Calculated properties

formula & symmetry & case & method & result \\
\hline
Al$_3$CoLiMg & P3m1 & - & r²SCAN & volume per atom 14.2 Å³ per atom \\
SrRu4As12 & Im-3 & - & r²SCAN & volume per atom 18.4 Å³ per atom \\
CdPtSb & F$\bar{4}$3m & - & PBEsol & electron-phonon-coupling-weighted log-average phonon energy 9.0 meV; London magnetic penetration depth of the defect-free crystal 39 nm; superconducting coherence length in the clean limit 5728 nm; λ$_{ep}$⟨(ħω)²⟩ 55 meV² \\
Ta$_2$Te & P4/nmm & - & r²SCAN & r2SCAN resistivity of a square wire of width 8 nm at 300 K 210.3 micro-ohm cm \\
PbPt$_5$Si & P4/mmm & - & phonons alone in r2SCAN, at 300 K & r2SCAN electron mean free path at 300 K 18.2 nm \\
F$_4$H$_3$NO$_2$ & P1 & - & rev-vdW-DF2 & formation enthalpy -1.17 eV/atom \\
Cu$_4$LaOP & Cmcm & wavelength: 633, thickness: 10 & r2SCAN+rVV10, from the optical spectrum & Drude plasma frequency 3.70 eV \\
Cu$_2$La$_2$Mg & Cmmm & - & r²SCAN & resistivity ρ at 300 K 56.8 micro-ohm cm \\